With PBE0, we obtain for Ga$_{3}$PAs$_{2}$ (I-4m2) a calculated lowest direct bandgap of 2.336 eV.